Calculated properties

At the WC level, RbHgF3 (Pm-3m) (+1% biaxial strain in the (001) plane) shows a calculated minimum vertical band gap of 2.423 eV.

According to DFT (PBEsol), Cd5S2Se2Te (I-4m2) (-3% uniaxial strain along [001]) has a lowest ω_opt(Γ) (< 0 if imaginary) of 29.50 cm⁻¹.